DFT-PBEsol run on hexagonal CSn (space group P6_3mc), neutral V_C (site 1 of 2), 32-atom supercell, Sn-rich conditions finished: E_form = 1.89 eV